Within AM05, WCoIr intermetallic in Imma is found to have a density of states within about 0.2 eV of the Fermi level of 1.280 states/eV per atom, a spin polarisation near the Fermi level of -31.91 % and a largest spin moment on one atom of 0.845 μB.

Within DFT (r2SCAN), Ga2 Ge1 Te4 in R3̄m is found to have a density of states within about 0.2 eV of the Fermi level of 0.444 states/eV per atom.